A neutral Ge-on-Cu antisite (5-fold site) in Ca2Cu3ZnGe4 [P-4m2] (30-atom cell) was studied in r2SCAN meta-GGA, where its average nearest-neighbor outward relaxation at the defect site equals 0.113 angstrom and its displacement d_max of the most displaced host atom equals 0.144 angstrom.
Within HSE06 hybrid DFT, the (110) surface of Fe2AlSi [P4/mmm] (3.9 Å film) is found to have a DOS near EF (about ±0.2 eV) of 0.354 states/eV per atom and a maximum local spin moment of 2.941 μ_B.